Computed values

crystal	space group	functional	remark	calculated E_g (direct) [eV]
C20H13Br2P	P-1	TASK	-	3.535
Cu2CdSnSeS3	P1	GGA-PBEsol	doubtful: the gap is so narrow that the bands may be crossed or inverted	0.034